Simulation summary

crystal & space group & system & functional & result \\
\hline
ScSnO$_2$ & R$\bar{3}$m & (11$\bar{2}$0) surface, 8.0 Å thick film & r²SCAN & mean distance to the nearest neighbour 2.094 Å; distance between the film's outermost nuclei 6.333 Å; shortest distance between two atoms 1.996 Å \\
Ir$_3$RhIn$_4$ & I4/mmm & (100) surface, 11.4 Å thick film & r²SCAN & mean distance to the nearest neighbour 2.728 Å; distance between the film's outermost nuclei 9.595 Å; shortest distance between two atoms 2.648 Å \\
Al2Ge2O7 & C2/c & (001) surface, 9.1 Å film & r²SCAN & mean distance to the nearest neighbour 1.742 Å; distance between the film's outermost nuclei 7.545 Å; shortest distance between two atoms 1.698 Å \\
YCuBC & P4/nmm & (100) surface, 8.9 Å thick film & r²SCAN & mean distance to the nearest neighbour 1.870 Å; distance between the film's outermost nuclei 7.127 Å; shortest distance between two atoms 1.408 Å \\
Hf2SSe3 & P21/m & sheet, 2 layers & r2SCAN+D3(BJ) & mean distance to the nearest neighbour 2.601 Å; height between the outermost atoms 9.412 Å; mean spacing of the layers 6.178 Å \\
Ba$_3$Sr$_2$Pd & Immm & (010) surface, 9.3 Å thick film & r²SCAN & mean distance to the nearest neighbour 3.518 Å; distance between the film's outermost nuclei 6.552 Å; shortest distance between two atoms 3.066 Å \\
Ta$_5$Ru & C2/m & (100) surface, 9.7 Å thick film & r²SCAN & mean distance to the nearest neighbour 2.705 Å; distance between the film's outermost nuclei 7.832 Å; shortest distance between two atoms 2.624 Å \\
Ti$_2$WAl & P4/mmm & (110) surface, 4.6 Å thick film & r²SCAN & mean distance to the nearest neighbour 2.637 Å; distance between the film's outermost nuclei 2.269 Å; shortest distance between two atoms 2.585 Å \\
Ba$_2$PtAuAl$_4$ & Amm2 & (010) surface, 10.7 Å thick film & r²SCAN & mean distance to the nearest neighbour 2.719 Å; distance between the film's outermost nuclei 8.759 Å; shortest distance between two atoms 2.470 Å \\
RbBeI$_3$ & C2/m & (001) surface, 6.0 Å thick film & HSE06 & mean distance to the nearest neighbour 2.655 Å; distance between the film's outermost nuclei 3.075 Å; shortest distance between two atoms 2.370 Å \\
PtIn$_5$ & I4/mcm & (110) surface, 3.5 Å thick film & r²SCAN & mean distance to the nearest neighbour 2.781 Å; distance between the film's outermost nuclei 1.998 Å; shortest distance between two atoms 2.747 Å \\
MgCd$_2$Hg$_2$Te$_5$ & Imm2 & (010) surface, 9.2 Å thick film & HSE06 & mean distance to the nearest neighbour 2.776 Å; distance between the film's outermost nuclei 7.474 Å; shortest distance between two atoms 2.739 Å \\
Ta3Mo2Fe & P4/mmm & (110) surface, 8.9 Å film & r²SCAN & mean distance to the nearest neighbour 2.662 Å; distance between the film's outermost nuclei 6.769 Å; shortest distance between two atoms 2.576 Å \\
HgGeSe & Pmn2$_1$ & (100) surface, 9.7 Å thick film & PBEsol & mean distance to the nearest neighbour 2.613 Å; distance between the film's outermost nuclei 7.791 Å; shortest distance between two atoms 2.444 Å \\
TiCo2Al3 & P4/mmm & (110) surface, 9.9 Å film & r²SCAN & mean distance to the nearest neighbour 2.466 Å; distance between the film's outermost nuclei 8.149 Å; shortest distance between two atoms 2.369 Å \\
Y5AsSb4 & I4/mmm & (110) surface, 12.1 Å film & r²SCAN & mean distance to the nearest neighbour 2.984 Å; distance between the film's outermost nuclei 9.553 Å; shortest distance between two atoms 2.830 Å \\
HfRhPtIn & I$\bar{4}$m2 & (100) surface, 6.3 Å thick film & r²SCAN & mean distance to the nearest neighbour 2.747 Å; distance between the film's outermost nuclei 4.866 Å; shortest distance between two atoms 2.663 Å \\
NiCu$_2$Al & I$\bar{4}$m2 & (100) surface, 9.1 Å thick film & r²SCAN & mean distance to the nearest neighbour 2.479 Å; distance between the film's outermost nuclei 7.345 Å; shortest distance between two atoms 2.431 Å \\
Hf4TiN4 & I4/m & (001) surface, 9.0 Å film & r²SCAN & mean distance to the nearest neighbour 2.154 Å; distance between the film's outermost nuclei 6.909 Å; shortest distance between two atoms 2.123 Å \\
TiTaZnC & - & (11$\bar{2}$0)-oriented film, slab thickness of about 9 Å, indexed in the ordered cell, Ti atoms nearest the surface replaced with Hf & PBEsol & mean distance to the nearest neighbour 2.182 Å; height between the outermost atoms 7.896 Å; distance from a replaced site to the nearest atom of the rest of the film 2.113 Å \\
V$_{10}$Mn & C2/m & (100) surface, 6.9 Å thick film & r²SCAN & mean distance to the nearest neighbour 2.411 Å; distance between the film's outermost nuclei 5.705 Å; shortest distance between two atoms 2.316 Å \\
CaCo2Si2 & I4/mmm & (100) surface, 7.7 Å film & PBEsol & mean distance to the nearest neighbour 2.365 Å; distance between the film's outermost nuclei 5.954 Å; shortest distance between two atoms 2.191 Å \\
Nb$_2$WMo$_6$ & C2/m & (100) surface, 12.1 Å thick film & r²SCAN & mean distance to the nearest neighbour 2.637 Å; distance between the film's outermost nuclei 11.08 Å; shortest distance between two atoms 2.502 Å \\
Fe$_2$HfF$_8$ & I$\bar{4}$2m & (110) surface, 10.4 Å thick film & HSE06 & mean distance to the nearest neighbour 1.999 Å; distance between the film's outermost nuclei 10.14 Å; shortest distance between two atoms 1.809 Å \\
Co$_2$ZnGe & P4/mmm & (110) surface, 6.0 Å thick film & r²SCAN & mean distance to the nearest neighbour 2.390 Å; distance between the film's outermost nuclei 4.435 Å; shortest distance between two atoms 2.306 Å \\
TiTaCu & P4/nmm & (100) surface, 6.4 Å thick film & r²SCAN & mean distance to the nearest neighbour 2.588 Å; distance between the film's outermost nuclei 4.691 Å; shortest distance between two atoms 2.486 Å \\
AgCu$_2$Al & P4mm & (110) surface, 8.7 Å thick film & r²SCAN & mean distance to the nearest neighbour 2.523 Å; shortest distance between two atoms 2.463 Å \\
NiPt & P3m1 & (11$\bar{2}$0) surface, 6.7 Å thick film & PBEsol & mean distance to the nearest neighbour 2.454 Å; distance between the film's outermost nuclei 5.305 Å; shortest distance between two atoms 2.330 Å \\
KBiTe$_2$ & R$\bar{3}$m & (10$\bar{1}$0) surface, 7.8 Å thick film & r²SCAN & mean distance to the nearest neighbour 3.057 Å; distance between the film's outermost nuclei 8.852 Å; shortest distance between two atoms 2.862 Å \\
BaTiBi$_3$ & P6$_3$/mmc & (10$\bar{1}$0) surface, 13.0 Å thick film & r²SCAN & mean distance to the nearest neighbour 3.017 Å; distance between the film's outermost nuclei 11.22 Å; shortest distance between two atoms 2.849 Å \\
TaIr & Pmma & (100) surface, 20.6 Å thick film & r²SCAN & mean distance to the nearest neighbour 2.718 Å; distance between the film's outermost nuclei 18.50 Å; shortest distance between two atoms 2.651 Å \\
MgPb$_2$S$_2$Se & P$\bar{3}$m1 & (10$\bar{1}$0) surface, 14.0 Å thick film & HSE06 & mean distance to the nearest neighbour 2.704 Å; distance between the film's outermost nuclei 12.80 Å; shortest distance between two atoms 2.499 Å \\